DFT results

Compound  Symmetry  Functional  Result
Y₄SbPTe₂  P2/m, #10  r2SCAN+rVV10  zz component of the Sb electric-field-gradient tensor in its principal axis system 1.06 ×10²¹ V/m²; electric field gradient asymmetry η at the antimony nucleus 0.60; modulus of the antimony nuclear quadrupole coupling e²Qq/h 13.9 MHz; highest zero-field quadrupole resonance frequency of the Sb nuclei 3.93 MHz; zz component of the P electric-field-gradient tensor in its principal axis system -0.50 ×10²¹ V/m²; electric field gradient asymmetry η at the phosphorus nucleus 0.48
GdLiP₂S₆  P-1, #2  DFT (r2SCAN)  net magnetic moment μ 0.70 μB per atom